Simulation summary

[LAK on r²SCAN geometries] amorphous InGaZnO4 generated with a cooling rate of 270 K/ps, O atom (bonded to 4 Zn; 3.75 Å from the defect) at an O vacancy holding two H (charge 0; as two H on metals; the missing O was bonded to 1 In, 1 Ga and 2 Zn; nearest metals Ga at 1.9 Å, Zn at 2.1 Å, Zn at 3.1 Å, In at 3.3 Å and In at 3.4 Å) (remark: such values missed their lab check; a learned potential made the glass; includes a lasting rearrangement of the glass): C_Q(¹⁷O) = -2.00 MHz